DFT results

PBEsol (partly with r2SCAN force constants) + T-matrix and Boltzmann transport run on zinc blende AlSb, molybdenum at the aluminum position (Mo_Al), charge +1, 2 unpaired electrons, no free-carrier scattering (remark: the same calculation in r2SCAN missed its lab check on dopants that give free carriers; the defect's scattering is probably a little low; leaves out scattering by the defect's spin or reorientation) finished: threshold defect concentration (lowering the lattice thermal conductivity at 300 K by 10%) = 7.9e+18 cm⁻³, threshold defect concentration (lowering the lattice thermal conductivity at 300 K by 50%) = 1.2e+20 cm⁻³
PBEsol ΔSCF on r2SCAN geometries run on zinc blende InP (F-43m, No. 216), carbon–hydrogen complex (C_P–Hᵢ), charge 0, atom: In with 1 C at 2.22 Å and 3 P at 2.58 to 2.60 Å, 2.2 Å from the defect (remark: such values missed their lab check, which had only other elements; one k-point can split like atoms by about 0.3 eV) finished: core-level In 3d binding-energy shift (relative to the perfect crystal) = -0.21 eV
RPBE//rev-vdW-DF2 run on SiHF* on Co/Si-terminated CoSi₂(110) (remark: the same calculation in rev-vdW-DF2 missed its lab check) finished: formation energy (against HF(g), SiH4(g) and H2(g)) = -1.30 eV
DFT-HSE06 run on 4H-SiC (P6₃mc, No. 186), silicon-on-carbon antisite defect next to vanadium at the silicon position, 4H polytype, charge +2, spin 1/2, on the hexagonal site of C and the hexagonal site of Si, about Cs symmetry, nucleus: V with 4 C at 2.14 to 2.39 Å and 6 Si at 2.17 to 2.64 Å, part of the defect and with the most spin (remark: transition-metal guests' couplings missed their lab check; the orbital term is left out, and may be large) finished: isotropic ⁵¹V hyperfine coupling a = -55.6 MHz, axial ⁵¹V hyperfine coupling b (A∥ = a + 2b) = -63.0 MHz
DFT-PBEsol run on Mn6 supported on trimethylsilylated α-cristobalite SiO₂(101) with OSiMe3 and OH surface densities of 2.4 and 2.4 nm⁻², respectively, lowest form found, unreacted with the surface (remark: the same calculation in r2SCAN+rVV10 missed its lab check; an atom lies within the surface; may include a change of the surface itself; includes the cost of raising sunken adatoms to the surface; rests on an intact structure that is metastable against reacting with the surface; its magnetic state differs between methods) finished: binding energy per atom against isolated adatoms (positive if bound) = 1.66 eV, energy to detach one atom as an isolated adatom = 2.80 eV
DFT-PBEsol run on F diffusion along the Σ11 (332)[1-10] symmetric tilt grain boundary in bcc W (remark: the same calculation in r2SCAN missed its lab check) finished: activation energy including any defect formation (along [1-10]) = 2.56 eV, activation energy including any defect formation (along [11-3]) = 0.96 eV, activation energy in the easiest direction minus the bulk's = -0.08 eV, activation energy in the easiest direction minus the bulk's, plus the segregation energy = -2.97 eV
DFT-HSE06 run on cubic BAs (F-43m), Sb on B's site, net spin 1 μB at charge +1 and 0 μB at charge 0 finished: transition level above valence band (+1/0) = 1.34 eV, transition level below conduction band (+1/0) = 0.49 eV
rev-vdW-DF2//r2SCAN+rVV10 run on initially bare TiO₂-terminated tetragonal SrTiO₃(001) surface with 2 Cl in place of each of 2.5 O per nm², removal of one surface atom as TiCl4(g), 1.21 nm² cell (remark: not checked against measurements; an upper bound) finished: removal energy (at the easiest site found, with any ligands taken from the surface) = 4.79 eV
DFT-r2SCAN run on P in place of Mo at the coincidence heterointerface of tetragonal MoSi₂(110) and TiN(001), one solute atom per 1.06 nm², matched at 6:12 surface cells, rotated by 1.7°, TiN strained by 2.7% and -3.8% (remark: this method missed its lab check; an idealized interface, with no sites tried inside the TiN) finished: Rice-Wang change in the work of separation per solute atom (negative if embrittling) (solute on the MoSi2 fracture surface) = -1.82 eV, change in the work of separation per area (solute on the MoSi2 fracture surface) = -0.27 J/m²
DFT-r2SCAN run on initially bare Al(100), then modified (added Cl: 0.8 per nm²), recoil ejection of Cl from the surface, kick along the outward normal to the Cl atom, which has 2 Cl-Al bonds to the surface and is outermost, 1.27 nm² cell at 0 K finished: mean length of its Cl-Al bonds to the surface (before the kick) = 2.38 Å, Bader charge of the kicked Cl (before the kick) = -0.89 e, mean Bader charge of the Al bonded to it (before the kick) = 0.40 e
PBEsol ΔSCF on r2SCAN+rVV10 geometries run on bare monoclinic ZrO2(-111), surface Zr atom (bonded to 6 O, and to N of the adsorbate; 1.1 Å below the adsorbate-free surface's top heavy atom; one of 4 alike) beside the adsorbed product of the step Hf(NMe2)3* → Hf(NMe2)2* + NMe2* (earlier: Hf(NMe2)4 dissociates at its bond to NMe2), coverage 0.75 per nm² (remark: its lab check passed, but had no case like this; its calibration, in a metal, may not carry over; the product may have lower forms; less sure for a transition metal in a compound) finished: core-level Zr 3d5/2 binding energy (from the vacuum level of the adsorbate-free surface, calibrated to one measured line) = 186.27 eV
LAK on r2SCAN geometries run on InGaZnO₄ (amorphous, quench rate = 270 K/ps), H atom (of a hydroxyl; nearest O at 0.974 and 2.05 Å; its O has In at 2.15 Å (which has 5 O), Zn at 2.30 Å (5 O), In at 2.42 Å (5 O)) at interstitial H (charge +1; as a hydroxyl; nearest metals Zn at 2.6 Å, In at 2.6 Å, In at 2.7 Å, Zn at 2.9 Å and Ga at 3.2 Å) (remark: such values missed their lab check, which had only other elements; a learned potential made the glass; includes a lasting rearrangement of the glass) finished: quadrupole coupling C_Q of ²H = 0.273 MHz, field-gradient asymmetry η = 0.06